First-principles data

* IrO2 (P42/mnm), Ti migration by the interstitial mechanism: RPBE on r²SCAN geometries (remark: not checked against measurements; a structure wasn't relaxed in its final electronic state) Em along [001] 0.03 eV, barrier to long-range 3D migration 1.29 eV, transition-state solution energy of Ti, highest saddle, vs. elemental bulk Ti -1.46 eV
* Pca2₁ ZrO2 with Ba on 3.12% and Mo on 3.12% of the cation sites, stress-free, one quasi-random Zr30BaMoO64 cell: r²SCAN+rVV10 mass density ρ 6.021 g/cm^3, effective IR-active phonon frequency 283 cm-1
* Si dangling bond backed by two Si and one Ge near the interface of the HfO2/SiO2 stack on Si0.75Ge0.25(001) strained to Si, 0.4 Å into the Si0.75Ge0.25 from interface 1, the upper (001) face of Si0.75Ge0.25 against SiO2, total charge 0, reaction: Si• + HCl → Si-Cl + H: r²SCAN + harmonic transition-state theory (remark: one path at one site in one model; the released atom ends up bonded, not free; an end point may not be fully relaxed; only H's modes are counted, with one too many at the saddle; no tunnelling; not checked against measurements) forward kinetic isotope effect, kH/kD, at 125 °C 2.4, forward kinetic isotope effect, kH/kD, at 400 °C 1.6
* amorphous 3:2:1 indium-gallium-zinc oxide, Ga atom (bonded to 5 O; 3.31 Å from the defect) at interstitial H (charge -1; as H on metal; nearest metals In at 1.8 Å, Ga at 2.4 Å, Ga at 2.9 Å, In at 2.9 Å and Zn at 3.0 Å): LAK on r²SCAN geometries (remark: such values missed their lab check; a learned potential made the glass; usually not the lowest form at this charge) ⁷¹Ga C_Q -28.5 MHz
* bixbyite Y2O3, complex of an Al dopant on an Y site and a Si dopant on an Y site (AlY–SiY), charge +1, C1 symmetry, local vibrational mode: the 2nd highest of 5, mainly a stretch of O-Si: r2SCAN meta-GGA (remark: its lab check passed, but had no case like this) harmonic vibrational wavenumber 785 cm-1, harmonic wavenumber for ²⁸Si → ³⁰Si isotopic substitution at the Si atom of the defect 777 cm-1, harmonic wavenumber after ¹⁶O → ¹⁸O isotopic substitution of one oxygen atom 1.69 Å from the defect's silicon 760 cm-1
* Li-Ti co-doped wurtzite GaN with 8.33% Li and 16.7% Ti on the cation sites, stress-free, one quasi-random Ga36Ti8Li4N48 cell: HSE06 hybrid DFT (remark: not checked against measurements) kt² 2.8 %
* otherwise H-covered diamond(001)-2×1, reaction H(g) + SiH3* → SiH2* + H2(g) (abstraction by a radical) at a surface C atom, a neighbouring C bears H, 1.01 nm² cell: RPBE//r²SCAN+rVV10 (remark: r2SCAN+rVV10 missed its lab check on barriers; no saddle was found) energetic span δE, max(Ej − Ei) with state j after state i, desorption included 0.06 eV
* amorphous In-Ga oxide (In:Ga = 1:5), Ga atom (bonded to 5 O at 1.83 to 2.05 Å), defect-free, quenched sample 7: r²SCAN with semicore states (remark: such values missed their lab check; a learned potential made the glass) ⁷¹Ga C_Q 22.3 MHz
* bare Rh(111), Cl atom (in Cl3W; bonded to W, and to 2 Rh of the surface) of the adsorbed product of the step WCl4* → WCl3* + Cl* (earlier: WCl5 dissociates at its bond to Cl), coverage 1.01 per nm²: r²SCAN ΔSCF on r²SCAN+rVV10 geometries (remark: its lab check passed, but had no case like this; the product may have lower forms) Cl 2p3/2 BE (vs. EF, one-point calibration to experiment) 198.84 eV
* PtSi (Pnma, No. 62), free-standing [100] nanowire (d = 1.17 nm), 40 atoms per repeat, as Pt20Si20, 300 K, current along the wire: r2SCAN meta-GGA (remark: not checked against measurements; partly reconstructed from the ideal cut) ballistic conductance Gb 4.80 G₀, ballistic conductance per unit cross-sectional area 0.346 ×10¹⁵ S/m², Sharvin conductance per unit area relative to the bulk value 0.758, σ/σ_bulk in the constant relaxation time approximation with τ = τ_bulk 0.319
* reaction AlH2(EtCp)* → AlH(EtCp)* + H* on Al/Ru-terminated RuAl(110): optB88-vdW//rev-vdW-DF2 (remark: the same calculation in rev-vdW-DF2 missed its lab check; the top lies below the separated reactants or products) energy of the activated complex relative to the reactant in the gas phase -4.11 eV
* the gas-phase reaction YCl3(thf) → YCl3 + THF, thf: tetrahydrofuran: a collision-limit estimate on PBE0-D3(BJ) (remark: not checked against measurements) upper-bound log10 k(p→∞) at 200 °C, with k in s⁻¹ 1.7
* Ru atom inserted into amorphous GeO2, charge 0, mean over cells' lowest sites: r2SCAN meta-GGA (remark: not checked against measurements; a learned potential made the glass) formation energy in the Ru-rich limit (bulk Ru reference) 2.53 eV, solution energy relative to an isolated Ru atom -3.75 eV
* unstrained Si0.25Ge0.75(001) with an overlayer of SiO2, O atom (bonded to 2 Si at 1.62 to 1.68 Å with an angle of 161°; 3.4 Å from the defect's centre; 1.8 Å into the amorphous SiO2 from the interface) at a Ge dangling bond (backed by two Ge and one Si) (charge -1; 0.1 Å into the Si0.25Ge0.75 from the interface) in a stack: HSE06 ΔSCF (remark: atoms' shifts narrowly missed their lab check; one small model of the interface; the alloy is an ordered stand-in) O 1s binding energy shift relative to the average inside the defect-free amorphous SiO2 -1.22 eV
* adsorbed Bi6 cluster on the basal plane of monolayer 1T-PtSe2, unreacted with the surface: rev-vdW-DF2 (remark: the same calculation in r2SCAN+rVV10 missed its lab check) heaped or upright minus flat-lying energy difference -1.68 eV
* Ge on Ir's site in amorphous Ir45Ta55, mean over sites: RPBE on r²SCAN geometries (remark: the same calculation in r2SCAN missed its lab check; a learned potential made the glass; only 2 sites gave a value; sites were chosen for an easy hop of the host's atom) difference in vacancy-mediated diffusion activation energy from Ir self-diffusion, taken as barrier difference less vacancy binding energy -0.56 eV